DFT results

HSEsol gives monoclinic Zn3Mo2O9 in No. 11 a computed smallest direct gap of 4.74 eV, a calculated density of 4.35 g/cm^3 and an energy relative to the most stable decomposition products of 7 meV per atom.
DFT (r2SCAN) predicts that CrTi4N5 in I4/mmm has a maximum on-site magnetic moment of 2.29 Bohr magnetons, a magnetic polarization J of 0.29 T, a magnitude of the spin polarization at the Fermi level of 17 % and an energy of the lowest non-ferromagnetic order relative to the ferromagnetic state of 6 meV per magnetic atom.
r²SCAN+rVV10 gives the (100) surface of Sr2SbH in P4/mmm a surface energy of 0.6 J m⁻².
strained cells' stresses (r²SCAN) gives chalcopyrite-type ZnSiP2 a longitudinal modulus used as AMSET input of 174 GPa.
hybrid DFT (HSE06) predicts that orthorhombic Dy2ZrS5 in No. 62 has a calculated density of 5.95 g/cm^3 and an energy relative to the most stable decomposition products of -1 meV per atom.
PBEsol, with HSE06's band energies predicts that monoclinic LiNdO2 in No. 14 has an acoustic phonon contribution to electron resistivity (to the nearest 5%) of 5 %, an electron momentum scattering time of 12 fs, a mobility of electrons along the most favourable axis, calculated with full matrix elements of 28 cm2/V·s, a magnitude of the Seebeck coefficient at an electron concentration of 10¹⁸ cm⁻³ in that model of 530 μV/K, a m*_DOS (electrons, HSE06 bands) of 2.29 m_e and an electron mobility weighted by the density-of-states effective mass to the power 3/2 of 55 cm2/V·s.
optB86b-vdW gives monoclinic K2CN2 in No. 12 a volume of 18 Å³/atom.
DFT (r2SCAN) predicts that cubic Ti3VN4 in No. 221 has a formation energy of -1.8 eV/atom.
r²SCAN+rVV10 predicts that tetragonal La4GeP2 in No. 122 has a volume of 27 Å³/atom.
an optimally tuned hybrid (PBE-based) gives pyrochlore Lu2Ti2O7 a tuned amount of Fock exchange in the short range of 23.6 % and a Wannier function spread (tuning orbital) of 1.15 Å².
Boltzmann equation in the hybrid HSE06 predicts that rhombohedral ZnAl4As4S in No. 160 has a κC/(κP + κC) at 300 K (phonon BTE, HSE06) of 1.00 %, a ratio of largest to smallest principal lattice thermal conductivity at 300 K from the phonon Boltzmann equation at the HSE06 level of 1.19, a lattice thermal conductivity along the least conductive direction at 300 K (BTE, HSE06) of 18.13 W/(m·K), an average fractional linewidth Γ/ω at T = 300 K from the HSE06 phonon BTE of 0.80 % and a Tr(κph)/3 at 300 K at the HSE06 level of 20.41 W/(m·K).
DFT (r2SCAN) gives the (0001) surface of Ti3TaCo8 in R3m a surface energy of 2.6 J m⁻².